Simulation summary

- rutile SnO2 [P42/mnm]: HSEsol calculated band gap 2.64 eV; vs measured: band gap = 3.7 eV (rutile, 0 K)
- cesium lead fluoride Cs$_{2}$PbF$_{6}$ [Fm$\bar{3}$m]: PBE+D3(BJ) calculated band gap 3.74 eV
- intermetallic Cu$_{5}$In$_{4}$Sn [Cm]: rSCAN calculated band gap 0.00 eV
- barium palladium sulfide BaPdS$_{2}$ [Imma]: r2SCAN calculated band gap 0.45 eV